First-principles data

With ωB97M-V//ωB97X-D3(BJ), we obtain for gaseous SiCl2(OMe2) (name: dichloro(dimethyl ether)silicon) a Si 3p weight in the excess-electron MO of the fragmented anion of 84 %, a Cl 3p weight in the excess-electron MO of the fragmented anion of 13 % and a r.m.s. radius of the captured electron's orbital in the anion after dissociation of 2.0 angstrom.